First-principles data

- Ti₂Nb₃Ru₅, (100)-cut slab, ~13 Å slab cut parallel to {211} of the cubic parent structure, with Ni occupying the outermost Ru sites: DFT (PBEsol) average distance from each atom to its closest neighbor 2.554 Å, distance between the outermost atomic planes 11.15 Å, first-neighbor distance from a substitutional site to the film's host atoms 2.367 Å
- Cu₅Sb, (010)-cut slab, approximately 8 Å thick, with Bi on the outermost Sb sites: DFT (PBEsol) average distance from each atom to its closest neighbor 2.493 Å, distance between the outermost atomic planes 6.505 Å, first-neighbor distance from a substitutional site to the film's host atoms 2.713 Å
- Co₄Pt₃Pd₂Ni(110) surface (space group P4/mmm), 3.8 Å slab: DFT (PBEsol) average distance from each atom to its closest neighbor 2.447 Å, slab thickness between the outermost nuclei 1.924 Å, shortest interatomic distance d_min 2.363 Å
- BaRh₂Sb(112̄0) surface (space group R3̄m), 9.0 Å slab: r2SCAN meta-GGA average distance from each atom to its closest neighbor 2.754 Å, slab thickness between the outermost nuclei 6.964 Å, shortest interatomic distance d_min 2.582 Å
- Ta₃Au₂(001) surface (space group I4/mmm), 7.6 Å slab: r2SCAN meta-GGA average distance from each atom to its closest neighbor 2.835 Å, slab thickness between the outermost nuclei 6.105 Å, shortest interatomic distance d_min 2.831 Å
- Na₂CdSnS₄(100) surface (space group I4̄), 9.7 Å slab: DFT (PBEsol) average distance from each atom to its closest neighbor 2.485 Å, slab thickness between the outermost nuclei 9.541 Å, shortest interatomic distance d_min 2.346 Å
- YSc₄Pd₅(101) surface (space group P4/mmm), 6.5 Å slab: r2SCAN meta-GGA average distance from each atom to its closest neighbor 2.692 Å, slab thickness between the outermost nuclei 5.335 Å, shortest interatomic distance d_min 2.596 Å
- TeSe₂ (space group R3̄m), ultrathin sheet, 5 monolayers: HSE06+D3 average distance from each atom to its closest neighbor 2.791 Å, distance between the outermost atomic planes 28.15 Å, avg. interlayer spacing 6.218 Å
- NiAu₄(110) surface (space group I4/m), 13.4 Å slab: r2SCAN meta-GGA average distance from each atom to its closest neighbor 2.720 Å, slab thickness between the outermost nuclei 12.24 Å, shortest interatomic distance d_min 2.641 Å
- Sc₄FeGa₃(110) surface (space group P4/mmm), 11.3 Å slab: r2SCAN meta-GGA average distance from each atom to its closest neighbor 2.784 Å, slab thickness between the outermost nuclei 9.309 Å, shortest interatomic distance d_min 2.508 Å
- IrB(100) surface (space group Cmcm), 6.0 Å slab: r2SCAN meta-GGA average distance from each atom to its closest neighbor 2.064 Å, slab thickness between the outermost nuclei 3.862 Å, shortest interatomic distance d_min 2.050 Å
- Ce₂Ni₂Sn(001) surface (space group Immm), 7.7 Å slab: DFT (PBEsol) average distance from each atom to its closest neighbor 2.673 Å, slab thickness between the outermost nuclei 6.612 Å, shortest interatomic distance d_min 2.468 Å
- Pt₂Ni(100) surface (space group I4/mmm), 6.8 Å slab: r2SCAN meta-GGA average distance from each atom to its closest neighbor 2.524 Å, slab thickness between the outermost nuclei 5.312 Å, shortest interatomic distance d_min 2.495 Å
- Zn₂OS(110) surface (space group I4̄2d), 5.2 Å slab: HSE06 hybrid DFT average distance from each atom to its closest neighbor 1.996 Å, slab thickness between the outermost nuclei 4.371 Å, shortest interatomic distance d_min 1.869 Å
- Sr2Pd4P3 (space group I-4m2), (100) surface, 8.4 Å film: r2SCAN meta-GGA average distance from each atom to its closest neighbor 2.535 Å, slab thickness between the outermost nuclei 6.570 Å, shortest interatomic distance d_min 2.284 Å
- MgAg₂Cu(100) surface (space group I4̄m2), 3.9 Å slab: r2SCAN meta-GGA average distance from each atom to its closest neighbor 2.648 Å, slab thickness between the outermost nuclei 2.457 Å, shortest interatomic distance d_min 2.593 Å
- Ta₁₀W(100) surface (space group C2/m), 11.7 Å slab: r2SCAN meta-GGA average distance from each atom to its closest neighbor 2.721 Å, slab thickness between the outermost nuclei 10.84 Å, shortest interatomic distance d_min 2.607 Å
- MgCd3Se3Te (space group P3m1), (11-20) surface, 8.7 Å film: HSE06 hybrid DFT average distance from each atom to its closest neighbor 2.608 Å, slab thickness between the outermost nuclei 7.545 Å, shortest interatomic distance d_min 2.509 Å
- Cd₃STe₂(112̄0) surface (space group P3m1), 4.4 Å slab: HSE06 hybrid DFT average distance from each atom to its closest neighbor 2.615 Å, slab thickness between the outermost nuclei 3.005 Å, shortest interatomic distance d_min 2.464 Å
- Ca2Cu2Ga (space group Immm), (100) surface, 8.5 Å film: r2SCAN meta-GGA average distance from each atom to its closest neighbor 2.676 Å, slab thickness between the outermost nuclei 6.674 Å, shortest interatomic distance d_min 2.444 Å
- Li2PbO3 (space group C2/c), (010) surface, 4.6 Å film: HSE06 hybrid DFT average distance from each atom to its closest neighbor 1.995 Å, slab thickness between the outermost nuclei 3.154 Å, shortest interatomic distance d_min 1.931 Å
- CaPd₂Sn(100) surface (space group Pna2₁), 3.7 Å slab: r2SCAN meta-GGA average distance from each atom to its closest neighbor 2.638 Å, slab thickness between the outermost nuclei 2.635 Å, shortest interatomic distance d_min 2.557 Å
- Rb₂ZnGe(010) surface (space group Cmcm), 7.8 Å slab: r2SCAN meta-GGA average distance from each atom to its closest neighbor 2.893 Å, slab thickness between the outermost nuclei 7.622 Å, shortest interatomic distance d_min 2.371 Å
- Zr₂Zn₂GaAl(112̄0) surface (space group P6̄m2), 6.4 Å slab: r2SCAN meta-GGA average distance from each atom to its closest neighbor 2.654 Å, slab thickness between the outermost nuclei 4.595 Å, shortest interatomic distance d_min 2.514 Å